Within r2SCAN, magnesium difluoride in P-31m is found to have a bulk modulus of 101 GPa. As measured, MgF2 (rutile, P42/mnm) has a bulk modulus of 97.1 GPa (single crystal, 298 K, isothermal, K' fixed at 5.1, X-ray diffraction compression).